DFT results

RhSbSe (P213) by r²SCAN (remark: signs depend on the cell's orientation) => Pockels tensor component r<sub>41</sub> (electronic part) 0.16 pm/V
Na<sub>5</sub>OsO<sub>6</sub> (C2/m) by r²SCAN => vibrational free energy F<sub>vib</sub> at T = 50 K 59 meV atom⁻¹, vibrational free energy F<sub>vib</sub> at T = 100 K 57 meV atom⁻¹, vibrational free energy F<sub>vib</sub> at T = 200 K 48 meV atom⁻¹, vibrational free energy F<sub>vib</sub> at T = 298 K 30 meV atom⁻¹, vibrational free energy F<sub>vib</sub> at T = 600 K -62 meV atom⁻¹, vibrational free energy F<sub>vib</sub> at T = 1000 K -240 meV atom⁻¹
BaTiGe2O7 (C2), electrons by r2SCAN with spin–orbit coupling (remark: The electrons are so heavy that they may hop rather than move in bands, which the calculation assumes) => highest power factor normalised by the relaxation time at room temperature 9.8 ×10¹⁰ W/(m K² s), highest power factor normalised by the relaxation time at 600 K 6.6 ×10¹⁰ W/(m K² s), highest power factor normalised by the relaxation time at 900 K 4.9 ×10¹⁰ W/(m K² s)
BaSb<sub>2</sub>B<sub>4</sub>O<sub>12</sub> (C2/c), temp. 300 K by r²SCAN => median heat-carrier MFP 17 nm, median group speed of heat-conducting phonon modes 2.4 km/s, median phonon scattering time for heat-carrying modes 6.6 ps
BaSb<sub>2</sub>B<sub>2</sub>O<sub>7</sub> (R32) by r²SCAN => maximum phonon frequency 1048 cm^-1, maximum ω<sub>LO</sub>(Γ) 1048 cm^-1, arithmetic mean of the phonon frequencies 451 cm^-1, Debye temperature θ<sub>D</sub> from the average phonon frequency 865 K, max. phononic bandgap width 92 cm^-1, phonon zero-point energy E<sub>ZP</sub> 83.9 meV atom⁻¹
Mg<sub>3</sub>SeS<sub>2</sub> (Cc) by r²SCAN => static dielectric constant 6.4
RbNa(NH<sub>2</sub>)<sub>2</sub> (Pnma) by r2SCAN+rVV10 (remark: without LO-TO splitting) => highest-frequency Γ mode without LO–TO splitting 3409 cm^-1
CdZnTe<sub>2</sub> (P-4m2) by r2SCAN and r2SCAN+rVV10 => static dielectric constant 10.5
AuIrS<sub>2</sub> (P6<sub>3</sub>/mmc) by r²SCAN => rms vibrational amplitude of gold along a single axis at T = 298 K 0.109 Å, rms vibrational amplitude of iridium along a single axis at T = 298 K 0.054 Å, rms vibrational amplitude of sulfur along a single axis at T = 298 K 0.063 Å
MgCdTeSe (R3m) by r2SCAN+rVV10 => ΔE<sub>hull</sub> 72 meV atom⁻¹, cohesive energy per atom 3.01 eV per atom, crystallographic density D<sub>x</sub> 4.69 g/cc, formation energy per atom including spin-orbit coupling -0.918 eV per atom
lithium borocarbide (P6<sub>3</sub>/mmc) by r²SCAN => optical dielectric constant 10.1, ε<sub>ion</sub> 5.03, refractive index n 3.18, optical anisotropy Δn 0.553, normal-incidence reflectance below the band gap 0.272, optical polarizability 4.09 Å³ per formula unit
NiCoCr<sub>4</sub>S<sub>8</sub> (F-43m) by r²SCAN (remark: may be too low, without LO-TO splitting) => maximum phonon frequency 390 cm^-1